{"formula": "CsCl-type BeNi", "case": "(110) surface plane, 3.7 Å thin film", "xc": "GGA-PBEsol", "surface energy σ [J/m²]": 2.66}